First-principles data

V2Cr3 in I4/mmm, Zr substituting for V, 1 in 10; rev-vdW-DF2; D(E) averaged from about 0.4 eV below to about 0.4 eV above EF: 0.873 states/eV per atom
YNi2Zn3 in P6/mmm, neutral antisite yttrium on the nickel sublattice, supercell size: 36 atoms; r2SCAN+rVV10; D(E) averaged from about 0.4 eV below to about 0.4 eV above EF: 0.528 states/eV per atom
Cr2CuN in Pmmn; DFT-LDA (remark: doubtful: the average over energy may be far from the value at the Fermi level itself, and can even change the other way); D(E) averaged from about 0.4 eV below to about 0.4 eV above EF: 0.804 states/eV per atom
CsCl-type ScPd, silver-for-palladium substitution, x_Ag = 3.12%; r2SCAN meta-GGA; D(E) averaged from about 0.4 eV below to about 0.4 eV above EF: 0.652 states/eV per atom